Computed values

[a mean-field microkinetic model on r2SCAN+rVV10//rev-vdW-DF2 (worse than guessing on published processes)] thermal ALD of Ir on Ir(100) from Ir(acac)3, then O3, then H2, doses: 10 Pa for 2 s then 100 Pa for 10 s then 100 Pa for 10 s, with 5 s purges, acac: acetylacetonate (remark: this model missed its lab check; the model has no sink for the precursor's carbon, so any that stays limits growth; saturation is unsure, as dense layers rebuild the surface): ALD window lower temperature limit, 50–400 °C scan = 100 °C
[DFT-PBEsol] rocksalt MgO with 1 Li_Mg and 1 F_O per 16 f.u., lowest-energy configuration found, zero stress, SG I4mm, pseudocubic a ≤ b ≤ c, single-domain, 0 K, strain held fixed (remark: the same calculation in r2SCAN+rVV10 missed its lab check; r2SCAN+rVV10 misses the rise in permittivity seen in real (Be,Mg)O films): mean static relative permittivity = 10.3, static dielectric constant ε_0 in the a direction = 9.84, static relative permittivity along the b axis = 10.5, c-axis static dielectric constant = 10.5
[DFT (r2SCAN)] additional B atom in a-Ta4N5, in one cell, at the highest saddle of the easiest endless path, with nearby atoms N 1.43, Ta 2.16, Ta 2.28, Ta 2.52, Ta 2.64 Å away (remark: a learned potential made the glass): net Bader charge of the boron atom = 0.60 e, approximate partial atomic volume of boron = 7.5 Å³, maximum atomic displacement in the host (occurring for N) = 0.52 Å
[transition-state theory on HSE06-D3(BJ)//r2SCAN+rVV10] clean (110) face of GaAs, reaction AsH2C(CH3)3(g) → AsHC(CH3)3* + H* (dissociative adsorption; AsHC(CH3)3 goes to the Ga atom and H to the As atom) at two bonded surface atoms (bare Ga and bare As), surface cell area 1.35 nm² (remark: r2SCAN+rVV10 missed its lab check on barriers): log10[k(400 °C)/s⁻¹], starting from the adsorbed state = 3.9, log10[k(550 °C)/s⁻¹], starting from the adsorbed state = 5.6, log10[k(700 °C)/s⁻¹], starting from the adsorbed state = 6.7
[rev-vdW-DF2] P_S defect in freestanding single-layer 2H-WS2 at +4% biaxial strain (remark: not checked against measurements): formation energy when neutral (from black P and α-S) = 1.68 eV
[HSE06 on r2SCAN geometries] a-In-Ga-O (cation ratio In:Ga = 3:1), O atom (bonded to 3 In; to 4 In without the defect; 1.98 Å from the defect) at an O vacancy (charge +2; the missing O was bonded to 3 In; nearest metals In at 2.2 Å, In at 2.3 Å, In at 2.4 Å, Ga at 3.6 Å and Ga at 3.8 Å) (remark: such values missed their lab check; a learned potential made the glass; includes a lasting rearrangement of the glass): oxygen-17 quadrupolar coupling C_Q = 6.74 MHz
[r2SCAN+rVV10] polar orthorhombic (Pca21) HfO2 with Al on 12.5% of the cation sites and Mo on 6.25% of the cation sites, stress-free, one quasi-random Hf26Al4Mo2O64 cell (remark: not checked against measurements; uncertain, as one strain is very soft): K_VRH = 163 GPa, Hill shear modulus, G_H = 85 GPa
[RPBE] one adsorbed Al atom on the bare (110) surface of RuAl, adsorption only, no surface reaction (remark: the same calculation in r2SCAN+rVV10 missed its lab check): −E_ads, relative to the free atom (positive for stable adsorption) = 3.77 eV
[DFT (r2SCAN)] Sn replacing Si at the (113) twin boundary of C54-type TiSi2, 1.4 solute atoms per nm², axes named a < b < c: shortest Sn-Si contact = 2.80 Å, shortest Sn-Ti contact = 2.81 Å, Bader charge of the Sn solute = -0.10 e, solute-induced expansion normal to the boundary (relative to the clean boundary) = 0.06 Å
[r2SCAN with semicore states] amorphous In2O3 (a-In2O3), O atom (bonded to 3 In at 2.03 to 2.18 Å), non-defective cell, melt-quench realization 5 (remark: such values missed their lab check; a learned potential made the glass): oxygen-17 quadrupolar coupling C_Q = 4.37 MHz
[harmonic transition-state theory on r2SCAN+rVV10//rev-vdW-DF2] the reaction cyclo[CH2CHCHCH2CHCHCHCH]* → cyclo[CH2CHCHCHCHCHCHCH]* + H* on Rh(100) (remark: the same calculation in rev-vdW-DF2 missed its lab check on barriers): decadic logarithm of the forward rate coefficient in s⁻¹ at 200 °C = 7.3, decadic logarithm of the forward rate coefficient in s⁻¹ at 300 °C = 8.3, decadic logarithm of the forward rate coefficient in s⁻¹ at 400 °C = 9.0, log10 of the reverse rate coefficient in s⁻¹ per surface site at 300 °C, for unit coverages of the reacting species = 2.2, log10 of the reaction probability per incident gas molecule at 300 °C = 0.0
[RPBE//rev-vdW-DF2] reaction TiCpCl3* + H* → TiCpCl2* + HCl* on Al-terminated γ-TiAl(110) precovered with 6.6 H per nm², 1.37 nm² surface supercell (remark: the layer has a lower arrangement that the search missed; the path's real top is probably higher; only an estimate, as no saddle converged; it binds differently on the clean surface; the clean surface's value is doubtful): transition-state destabilisation relative to the clean surface, both energies referenced to the gas (positive = less stable) = 0.26 eV
[HSE06 on r2SCAN geometries] amorphous In-Ga-Zn oxide (In:Ga:Zn = 3:1:2), In atom (bonded to 5 O and 1 H; to 6 O without the defect; 2.14 Å from the defect) at an O vacancy holding two H (charge 0; as two H on metals; the missing O was bonded to 4 In; nearest metals In at 2.1 Å, In at 2.2 Å, In at 2.5 Å, In at 2.5 Å and Ga at 3.6 Å) (remark: such values missed their lab check, which had only other elements; a learned potential made the glass): ¹¹⁵In quadrupolar coupling constant C_Q = 182 MHz
[PBEsol at r2SCAN's lattice] hexagonal La2O3 (space group P-3m1), C on La's site, charge +1, at a 4-fold site of O, 4-fold site of O and a 4-fold site of O, C1 symmetry, local vibrational mode: the highest of 6 (remark: its lab check passed, but had no case like this; the structure may be metastable in r2SCAN): harmonic frequency = 1347 1/cm
[hybrid DFT (HSE06)] rutile titania (space group P42/mnm), Ni dopant on a Ti site (Ni_Ti), N↑ − N↓ equivalent to 1 μB at q = -1 and 2 μB at q = -2 (remark: depends on the cell's size; such values missed their lab check): free-to-bound emission linewidth at 0 K (electron capture in charge state -1) = 0.56 eV
[optB86b-vdW] a bilayer of boron phosphide on WSSe (Se-W-S from the bottom) in AbA Cb stacking, sites lettered from the bottom, anions in capitals, strained to a common lattice (remark: not checked against measurements; sensitive to the choice of valence shells): total energy relative to AbA Ba stacking = -27.47 meV per unit cell, vdW gap d_vdW (atomic plane to atomic plane) = 3.277 Å
[r2SCAN on HSE06 geometries] monoclinic ZrO2 (space group P21/c), Si on Zr's site next to Ti on Zr's site, charge +1, spin 1/2, about C1 symmetry, nucleus: O with 3 Zr at 2.12 to 2.24 Å and 1 O at 2.14 Å, with the most spin (remark: a lower, rearranged state exists): ¹⁷O NQCC = -7.67 MHz, integrated spin magnetization in the atom's Voronoi volume = 0.531 electrons
[HSE06 ΔSCF] amorphous In3GaZn2O8 capped with amorphous Al2O3, O atom (bonded to 3 Al at 1.77 to 1.94 Å; 2.4 Å from the defect's centre; 4.5 Å into the amorphous Al2O3 from the interface) at an O vacancy (charge +2; 3.3 Å into the amorphous Al2O3 from the interface) in a stack (remark: atoms' shifts narrowly missed their lab check; one small model of the interface; includes a wider rearrangement of the stack): ΔBE(O 1s) vs. the interior mean of defect-free amorphous Al2O3 = 0.98 eV
[HSE06 on r2SCAN geometries] Nb_i in a-SiN:H ([H] = 20 at.%), cell average, taking the minimum-energy configuration from each cell (remark: not checked against measurements; the glass is a bond-switching model): double donor level (+2/+1) above E_v = 1.58 eV, donor level (+1/0) above E_v = 2.59 eV
[PBEsol (partly with r2SCAN force constants) + T-matrix and Boltzmann transport] 4H-SiC (space group P63mc), Na on C's site, 4H polytype, hexagonal (h) C site, charge +2, 1 unpaired electron, Na relaxed off the site, like an interstitial beside a vacancy, no free-carrier scattering, 1e20 defects/cm³, averaged over directions (remark: the same calculation in r2SCAN missed its lab check on dopants that give free carriers; the defect's scattering is probably a little low; leaves out scattering by the defect's spin or reorientation; may not be converged in the phonon mesh; from a small supercell, whose images affect the defect strongly; rough, as a distortion around the defect is nearly unstable; sensitive to a small gap between the defect's levels): lattice thermal conductivity at 300 K with a boundary scattering length of 20 nm = 22.5 W/(m·K), lattice thermal conductivity at 300 K with a boundary scattering length of 100 nm = 43.7 W/(m·K), lattice thermal conductivity at 300 K with a boundary scattering length of 1000 nm = 69.1 W/(m·K)
[r2SCAN+rVV10] Si(100) 2×1 with both atoms of every dimer bearing one Cl, etch step (*Ge)(*Si)(*SiCl)SiCl + Cl(g) → (*Ge)(*SiCl)SiCl2 + *Si• (Cl• breaking the Si-Si back bond; Ge in place of one of the site's Si neighbours), surface unit cell of 1.18 nm² (remark: this method missed its lab check on barriers; no saddle was found; semilocal DFT tends to lower or remove radicals' barriers; the barrier from the intact adsorbed state is unknown): activation barrier from the start of the path = 0.00 eV
[r2SCAN+rVV10] α-AlF3(01-12) at its sixfold site, reaction AlBr2* + F* + SiBr4(g) → AlBr3* + SiFBr3(g) at a top Al atom (originally bonded to 6 F), 1.92 nm² cell (remark: not checked against measurements; a state may be metastable): reaction energy of the ligand's uptake = 1.35 eV
[optB86b-vdW on r2SCAN geometries] molybdenum mononitride (space group Pnma), Ge at an interstitial site (Ge_i) (remark: not checked against measurements; the perfect host can distort, which makes this less sure; it pushes an atom of N off its site): E_sol(Ge) vs. bulk Ge = 6.92 eV
[HSE06 on r2SCAN geometries] interstitial Ag in amorphous Zr2Al2O7, cell average, taking the minimum-energy configuration from each cell (remark: not checked against measurements; a learned potential made the glass): double donor level (+2/+1) above E_v = 1.12 eV
[RPBE] Cu (space group Fm-3m), ordered alloy with Si on 1 of 16 Cu sites, neutral Cu15Si cell of symmetry Im-3m, in tension along [110], other stresses relaxed (remark: not checked against measurements; earlier instabilities weren't tested): ideal tensile strength (first maximum of the true stress) = 4.19 GPa, ε_eng at peak tensile stress = 7.5 %, relative change in theoretical tensile strength σ_th vs. the pure host = -5.5 %
[rev-vdW-DF2] the reaction AlH(CH3)2* → AlH(CH3)* + CH3* on Al-terminated θ-CuAl2(001) precovered with 2.2 hfac per nm², 1.83 nm² cell, hfac: hexafluoroacetylacetonate (remark: this method missed its lab check on clean surfaces' barriers; counts from the reactant's rearranged layer; the search may have missed a lower arrangement of the layer; the clean surface's cell may differ in width): transition-state destabilisation relative to the clean surface, both energies referenced to the gas (positive = less stable) = 0.20 eV
[DFT (r2SCAN)] diamond-cubic germanium, substitutional Sn dopant paired with a substitutional C dopant (Sn_Ge–C_Ge), at the measured lattice, charge 0, C3v symmetry, local vibrational mode: the highest of 2, 2-fold degenerate: fractional contribution of the defect's carbon atom to the kinetic energy of the mode = 0.94, fractional contribution to the mode kinetic energy from a Ge neighbour 2.09 Å away from the C of the defect = 0.02
[HSE06 on r2SCAN+rVV10 geometries] unsupported w-AlN(0001) film (P6_3mc, 2 cation layers), (2×2) cell, F⁻(ads) on the + face, H⁺(ads) on the − face, 3 of each per 33 Å² (remark: not checked against measurements; sensitive to the arrangement of H; the k-mesh can miss a band edge): ionization energy at the positive polar face = 7.67 eV, electron affinity (positive polarization face) = 3.92 eV, EA (negative polar face) = 0.72 eV
[DFT (r2SCAN)] amorphous Ga-Zn oxide (Ga:Zn = 2:1), Ga atom (neighbours O at 1.81, 1.89, 2.10 and 2.14 Å; H at 1.60 Å; nearest metal Ga at 2.96 Å; 1.6 Å from the defect) at interstitial H (charge -1; as H on metal; nearest metals Ga at 1.6 Å, Zn at 1.8 Å, Ga at 2.9 Å, Ga at 3.2 Å and Zn at 3.2 Å) (remark: not checked against measurements; a learned potential made the glass; usually not the lowest form at this charge; without the cell's charged background, about 0.2 eV higher per unit of positive charge; with the core hole its sign may differ): Ga 1s binding energy shift without final-state effects, relative to the Ga average in the defect-free film = -0.18 eV, initial-state gallium 1s core-electron binding energy minus that of the same atom without the defect = -0.30 eV
[r2SCAN + T-matrix] cubic BAs (space group F-43m), Ge on B's site, charge +1 (remark: not checked against measurements): lowest resonant phonon-scattering frequency, sharp or broad, from the scattering phase shifts = 3.9 THz
[r2SCAN with semicore states] amorphous mixed oxide of indium, gallium and zinc in the atomic proportions 4:1:1, In atom (bonded to 5 O at 2.05 to 2.50 Å), non-defective cell, melt-quench realization 6 (remark: such values missed their lab check, which had only other elements; a learned potential made the glass): ¹¹⁵In quadrupolar coupling constant C_Q = -330 MHz
[RPBE//rev-vdW-DF2] Nb(CH3)3Cl2* → Nb(CH3)2Cl2* + CH3* on Si/NbSi2(10-12) (Si-terminated substrate, 13.7 added Si/nm²), 1.53 nm² surface supercell (remark: the layer has a lower arrangement that the search missed; the barrier may be too high, as the path starts above the reactants' lowest state): TS energy vs. gas-phase reactant = 1.38 eV, transition-state destabilisation relative to the clean surface, both energies referenced to the gas (positive = less stable) = 0.82 eV